Calculations on BaZnPb6 (P4/mmm) (on the lattice of BaZnIn6) with DFT (r2SCAN) (remark: doubtful) yield a N(E) within ~0.2 eV of EF of 0.388 states/eV per atom.